compound; symmetry; system; functional; density [g cm⁻³]; mean nearest-neighbour distance [Å]; lattice parameter a [Å]; b [Å]; length of lattice vector c [Å]; conventional unit cell angle β [degrees]
Ti2CdAu; P21/m; 2 + 2 superlattice; r2SCAN meta-GGA; 9.562; 2.772; 6.359; 3.333; 6.638; 90.22
TaMoRhCu5 intermetallic; Cm; 2 + 2 superlattice; r2SCAN meta-GGA; 10.98; 2.550; 9.192; 5.371; 8.545; 90.06